DFT results

With DFT-HSE06, we obtain for a (0 0 1)-oriented surface of A15 Mo (10.6 Å thick layer) a work function of 4.13 eV. As measured, Mo (bcc, Im-3m) has a work function of 4.53 eV (single crystal, (001) face).
With r2SCAN+SOC, we obtain for a (0 1 0)-oriented surface of LaIrZn in Pnma (8.3 Å thick layer) a work function of 2.98 eV.
With WC, we obtain for a (1 1 0)-oriented surface of Zr2ZnIn in Pmmm (7.4 Å thick layer) a work function of 3.84 eV.
Calculations on the (10-10) surface of Hf2RuAl3 in P63/mmc (4.5 Å film) with DFT-r2SCAN yield a work function of 3.66 eV.
With r2SCAN+D3(BJ), we obtain for a 2D form of Zr2TiSe3Te3 in Cm (2 layers thick) a work function of 5.11 eV.
Calculations on a (0 1 0)-oriented surface of Ta3Nb2VC6 in C2/m (14.0 Å thick layer) with DFT-HSE06 yield a work function of 3.74 eV.
With DFT (LDA), we obtain for a (11-20)-oriented surface of RbCrSe2 in P-3m1 (7.6 Å thick layer) a work function of 3.29 eV.
With HSE12s, we obtain for a slab model of the (100) surface of Sc4TiAs5 (approximately 8 Å thick, {310} in cubic notation, with hafnium replacing the outermost scandium) a work function of 3.92 eV.
Calculations on a (1 0 0)-oriented surface of SrLa2Sn2 in P4/mbm (9.0 Å thick layer) with SG4 yield a work function of 2.58 eV.
Calculations on a sheet of HfTi2Te6 in P-31m (2 layers) with HISS yield a work function of 4.80 eV.
With AM05, we obtain for the (11-20) surface of Ti2RhC in R-3m (4.4 Å film) a work function of 3.25 eV.
Calculations on the (11-20) surface of Sr2RhGa in R3m (4.3 Å film) with DFT-r2SCAN yield a work function of 2.49 eV.
With SG4, we obtain for a (1 1 0)-oriented surface of ScZr2Bi in Cmcm (8.3 Å thick layer) a work function of 3.38 eV.
With WC, we obtain for the (11-20) surface of Sc2TeSe in P-6m2 (9.7 Å film) a work function of 3.09 eV.
Calculations on a (0 0 1)-oriented surface of Au4Cu4Ge in I4/mmm (3.8 Å thick layer) with r2SCAN+SOC yield a work function of 4.80 eV.
Calculations on a (11-20)-oriented surface of Au4In2Sb in R-3m (5.4 Å thick layer) with DFT-PBEsol yield a work function of 4.54 eV.